DFT results

r²SCAN+D3(BJ) run on C6Cl4S4 (P2_1/c), uniaxial strain ∥ [001]: +2.4% finished: lattice constant a = 8.881 Å, lattice constant b = 3.823 Å, lattice constant c = 16.77 Å, density = 2.014 g/cm³, mean distance to the nearest neighbour = 1.561 Å, shortest distance from S to its first shell of neighbours = 1.745 Å
SevenNet-0+D3(BJ) (machine-learned potential) run on AgLa3O6 (P2/m) finished: shear modulus (Hill average) = 39.45 GPa, Young's modulus (Hill average) = 104.3 GPa, Poisson's ratio (Hill average) = 0.322, longitudinal speed of sound in a polycrystal = 4.735 km/s, transverse speed of sound in a polycrystal = 2.428 km/s, elastic Debye temperature = 325.4 K
DFT (LDA) run on Ti3HfSi2Ge2 (Pm) finished: density of states within about 0.2 eV of the Fermi level = 0.319 states/eV per atom
PET-OMat-S (machine-learned potential) run on Al2PdRhFe2Ti2 (P-4m2) finished: elastic constant C44 = 98.28 GPa, Poisson's ratio (Hill average) = 0.302, longitudinal speed of sound in a polycrystal = 6.341 km/s, transverse speed of sound in a polycrystal = 3.377 km/s, elastic Debye temperature = 471.8 K
DFT-PBEsol run on Co2Pt (Fd-3m), spin arrangement: tetrahedral (remark: doubtful) finished: energy relative to the parallel start = 230.3 meV per Co atom
MACE-MPA-0 (machine-learned potential) run on Ru3RhCo6 (P3m1) finished: volume = 12.3 Å³/atom
PET-OMat-S (machine-learned potential) run on IrMn2 (C2/m) finished: lowest optical phonon at the zone centre (negative if imaginary) = 106.1 cm⁻¹
DFT-PBEsol run on Fe2CoMn (P4/mmm), uniaxial strain ∥ [001]: +1.5% finished: orbital moment of the most magnetic element = 0.049 μB, energy relative to the unstrained cell = 1.098 meV/atom, uniaxial stress, positive in tension = 2.130 GPa
PBEsol+SOC run on RhCo (P4/nmm) finished: theoretical band gap = 0.00 eV
SevenNet-0 (machine-learned potential) run on SrTe3 (P-42_1m) (remark: doubtful) finished: elastic constant C44 = 9.18 GPa, Poisson's ratio (Hill average) = 0.331, longitudinal speed of sound in a polycrystal = 2.749 km/s, transverse speed of sound in a polycrystal = 1.383 km/s, elastic Debye temperature = 143.1 K
r²SCAN+D3(BJ) run on CH8N4O4Te (P-1) finished: electron effective mass = 1.00 m_e
DFT-HSE06 run on SnBePAs (Cc) finished: bulk modulus = 75 GPa
DFT-PBEsol run on Ni4W3NbGe4 (Pm) finished: density of states within about 0.4 eV of the Fermi level = 0.481 states/eV per atom
DFT-r2SCAN run on TiNb2Pb3O9 (P-3m1) finished: elastic constant C33 = 249.6 GPa, elastic constant C44 = 83.34 GPa, Poisson's ratio (Hill average) = 0.350, longitudinal speed of sound in a polycrystal = 5.645 km/s, transverse speed of sound in a polycrystal = 2.708 km/s, elastic Debye temperature = 385.7 K
SCAN run on Zr2Si3C5 (I-4m2) finished: density of states within about 0.2 eV of the Fermi level = 0.082 states/eV per atom
DFT-r2SCAN run on Mo2Y5Se12 (C2/m) finished: density = 5.296 g/cm³, mean distance to the nearest neighbour = 2.674 Å, lattice constant a = 15.55 Å, lattice constant b = 7.235 Å, lattice constant c = 9.269 Å, β of the conventional cell = 107.7 °
DFT-PBEsol run on Mn3CoFe2 (P2/m), biaxially strained by -0.5% in the (010) plane finished: volume = 10.1 Å³/atom
DFT-r2SCAN run on Sr6Al2O (Fm-3m), on the lattice of Sr6In2O finished: mean distance to the nearest neighbour = 2.841 Å, mean distance from the Al site to its 12 nearest neighbours = 3.776 Å
DFT-PBEsol run on Pd2TiO6 (P-31m) finished: formation energy = -1.24 eV/atom
RS-DDH run on Li8SnPbO8 (Amm2) finished: theoretical smallest direct gap = 4.535 eV
optPBE-vdW run on Ba4SnGeBi4 (Cm) finished: formation energy = -0.73 eV/atom
PBEsol+DMFT run on Mn6ZnSnN2 (P4/mmm), on the lattice of Mn6ZnGeN2 finished: largest lasting moment of a d shell in the paramagnet = 1.335 μB, largest instantaneous moment of a d shell = 2.326 μB, mass enhancement of the quasiparticles = 3.076
evGW0@r²SCAN run on In5LiS4Se4 (P-42m), uniaxial strain ∥ [110]: +1% finished: theoretical smallest direct gap = 2.357 eV
revTPSS run on LiNbO3-type ZnTiO3 (R3c), +1.2% uniaxial strain along [0001] finished: theoretical smallest direct gap = 3.099 eV [expt.: unstrained ZnTiO3 (R-3): band gap = 3.06 eV]